crystal & space group & case & functional & remark & formation energy from the elements [eV per atom] \\
\hline
CoNi3 & I4/mmm & - & r2SCAN & - & 0.00 \\
LaIr2Ga2 & P4/nmm & - & SCAN & doubtful: it includes the strain energy of another functional's geometry & -0.86 \\
Re2SSeTe2 & P3m1 & - & rVV10 & - & 0.07 \\
V6PdPt & Pm-3 & - & PBEsol & - & -0.31 \\
Rh4Co2In2BC & I4/mmm & - & vdW-DF-C09 & doubtful: it includes the strain energy of another functional's geometry & -0.19 \\
Ag2HgSiS4 & Pmn2_1 & - & SCAN & doubtful: it includes the strain energy of another functional's geometry & -0.41 \\
PdPt2CoGe2 & P-6m2 & - & MS1 & doubtful: it includes the strain energy of another functional's geometry & -0.23 \\
Li7Ag2 & P-31m & - & PBEsol & - & -0.09 \\
Ru6Al5Sn & Cmmm & - & PET-MAD-S 1.6 (machine-learned potential) & - & -0.60 \\
SrPb2Hf3O9 & Cmmm & - & MACE-MPA-0 (machine-learned potential) & - & -2.98 \\
HfTi3Bi2P2 & P3m1 & - & SCAN+rVV10 & - & -0.89 \\
WSn2S4Se2 & P3m1 & - & HSE06+D3(BJ) & doubtful: it includes the strain energy of another functional's geometry & -0.32 \\
Tl2Ga2S3Se & R3m & - & HSE06+D3(BJ) & - & -0.45 \\
HfTaSnSe6 & Cm & - & r2SCAN+D3(BJ) & - & -0.94 \\
GePb2C2Sn & I-4m2 & - & PET-OMat-S (machine-learned potential) & - & 0.96 \\
TaSi5C6 & P-4m2 & - & PET-MAD-S 1.6 (machine-learned potential) & - & -0.21 \\
HfZrSi2O8 & Cm & - & r2SCAN+rVV10 & doubtful: it includes the strain energy of another functional's geometry & -3.33 \\
Rb2MgCdF6 & Fm-3m & - & WC & doubtful: it includes the strain energy of another functional's geometry & -2.84 \\
WRuIr2O8 & Cmm2 & - & r2SCAN & - & -1.33 \\
Mn4FeIr3 & I4/mmm & - & HSE06 & doubtful: it includes the strain energy of another functional's geometry & -0.06 \\
RbGeBi & P6_3mc & - & r2SCAN+D3(BJ) & - & -0.22 \\
ZrTiSnS6 & R-3 & R-3 order with 0% unlike pairs & r2SCAN+D3(BJ) & - & -1.28 \\
SrCaFeH6 & F-43m & - & RPA@r2SCAN & - & -0.53 \\
C7H5BrS2 & P2_1 & - & rVV10 & - & 0.01 \\
Mg3NbIr4 & I4_1/amd & - & HSE06 & doubtful: it includes the strain energy of another functional's geometry & -0.63 \\
CuAgMgSiSe2Te2 & C2 & - & PET-OMat-S (machine-learned potential) & - & -0.38 \\
Nb8CuNi3Al12 & R-3m & - & HSE06 & doubtful: it includes the strain energy of another functional's geometry & -0.56 \\
YHfNi2 & P4/mmm & - & r2SCAN & - & -0.41 \\
VTl2F4 & I4/mmm & - & BEEF-vdW & doubtful: it includes the strain energy of another functional's geometry & -2.22 \\
Hg5Se4Te & R3m & - & SOGGA11 & - & -0.26 \\
Zr2V6SiGe3 & C2 & - & MACE-MPA-0 (machine-learned potential) & - & -0.30 \\
Mn2Co3Al & P-3m1 & - & r2SCAN & doubtful: it includes the strain energy of another functional's geometry & -0.29 \\